{"compound": "CuPt-ordered In0.5Ga0.5Sb", "system": "(11-20)-oriented surface, film 9.1 angstroms in thickness", "method": "PET-OMat-S (machine-learned potential)", "surface energy [J/m^2]": 0.36}
{"compound": "monoclinic Zr4CN3", "space_group": "C2/m", "system": "(010)-oriented surface, film 6.5 angstroms in thickness", "method": "PBEsol", "surface energy [J/m^2]": 3.09}
{"compound": "B2 CoAl", "space_group": "Pm-3m", "system": "(110) surface, 6.0 Å film", "method": "r2SCAN", "remark": "doubtful: it includes the strain energy of another functional's geometry", "surface energy [J/m^2]": 2.50}
{"compound": "tetragonal ordered Zr0.5Ti0.5O2", "space_group": "I-4m2", "system": "(100)-oriented surface, film 3.9 angstroms in thickness", "method": "rigid-ion Morse (force field)", "surface energy [J/m^2]": 1.69}
{"compound": "hexagonal vanadium carbide (VC)", "space_group": "P-6m2", "system": "(11-20)-oriented surface, film 5.6 angstroms in thickness", "method": "PBEsol", "surface energy [J/m^2]": 2.81, "experiment": "VC (Fm-3m): mean surface energy 1.35 J/m²"}
{"compound": "orthorhombic platinum nickel silicide (PtNiSi2)", "space_group": "Pmn21", "system": "(100)-oriented surface, film 7.0 angstroms in thickness", "method": "MACE-MPA-0 (machine-learned potential)", "surface energy [J/m^2]": 1.59}
{"compound": "orthorhombic FeAsCl", "space_group": "Pmn21", "system": "(010)-oriented surface, film 5.7 angstroms in thickness", "method": "PBEsol", "remark": "doubtful", "surface energy [J/m^2]": 1.83}
{"compound": "CuSe2", "space_group": "Pnnm", "system": "(010) surface, 15.3 Å film", "method": "PBE+D3(BJ)", "remark": "doubtful: it includes the strain energy of another functional's geometry", "surface energy [J/m^2]": 0.49}
{"compound": "Ru2CoNi3Al6", "space_group": "Cmmm", "system": "(010) surface, 18.7 Å film", "method": "r²SCAN+rVV10", "surface energy [J/m^2]": 2.26}
{"compound": "Sc3InN4", "space_group": "P4/mmm", "system": "(110) surface, 4.5 Å film", "method": "PET-OMat-S (machine-learned potential)", "surface energy [J/m^2]": 0.97}
{"compound": "HfZr2N3", "space_group": "Immm", "system": "(001) surface, 19.3 Å film", "method": "vdW-DF-cx", "remark": "doubtful: it includes the strain energy of another functional's geometry", "surface energy [J/m^2]": 3.13}
{"compound": "AuCu", "space_group": "Pmmn", "system": "(100) surface, 7.0 Å film", "method": "MACE-MPA-0 (machine-learned potential)", "surface energy [J/m^2]": 1.10}
{"compound": "monoclinic ordered PbS0.8Se0.2", "space_group": "C2/m", "system": "(010)-oriented surface, film 6.4 angstroms in thickness", "method": "PBE", "surface energy [J/m^2]": 0.50}
{"compound": "beta-LiAl", "space_group": "Fd-3m", "system": "(110)-oriented surface, film 6.7 angstroms in thickness", "method": "PBEsol", "surface energy [J/m^2]": 0.82}
{"compound": "cubic tantalum carbide (Ta2C)", "space_group": "Fd-3m", "system": "(001)-oriented surface, film 8.8 angstroms in thickness", "method": "r2SCAN", "surface energy [J/m^2]": 2.44}
{"compound": "sphalerite ZnTe", "system": "(110)-oriented surface, film 13.1 angstroms in thickness", "method": "MACE-MPA-0 (machine-learned potential)", "surface energy [J/m^2]": 0.20, "experiment": "surface energy 0.56 J/m² ((110) face, fracture energy, fracture experiments)"}
{"compound": "tetragonal Sr2CuO2Br2", "space_group": "I4/mmm", "system": "(100)-oriented surface, film 10.0 angstroms in thickness", "method": "PBE", "surface energy [J/m^2]": 0.82}
{"compound": "WC-type NbN", "system": "(11-20)-oriented surface, film 8.8 angstroms in thickness", "method": "PBEsol", "surface energy [J/m^2]": 3.22}
{"compound": "hexagonal platinum silicide (Pt2Si3)", "space_group": "P63/mmc", "system": "(11-20)-oriented surface, film 5.9 angstroms in thickness", "method": "PET-OMat-S (machine-learned potential)", "surface energy [J/m^2]": 1.12}
{"compound": "hexagonal strontium aluminum silicide (SrAlSi)", "space_group": "P-6m2", "system": "(11-20)-oriented surface, film 8.5 angstroms in thickness", "method": "r2SCAN", "surface energy [J/m^2]": 0.99}
{"compound": "scheelite-type NaO4I", "space_group": "I41/a", "system": "(001)-oriented surface, film 5.7 angstroms in thickness", "method": "PET-OMat-S (machine-learned potential)", "surface energy [J/m^2]": 0.15}
{"compound": "IrInBi", "space_group": "F-43m", "system": "(110) surface, 4.6 Å film", "method": "PET-OMAD-S (machine-learned potential)", "surface energy [J/m^2]": 0.79}
{"compound": "orthorhombic intermetallic CaBi2", "space_group": "Cmcm", "system": "(001)-oriented surface, film 6.8 angstroms in thickness", "method": "r2SCAN", "surface energy [J/m^2]": 0.66}
{"compound": "tetragonal WSi2", "space_group": "I4/mmm", "system": "(100) surface, 8.1 Å film", "method": "WC", "remark": "doubtful: it includes the strain energy of another functional's geometry", "surface energy [J/m^2]": 2.89}